(110)-oriented Nb2VAu surface [P4/mmm, #123], 4.6 Å film; HSE; calculated energy gap: 0.0 eV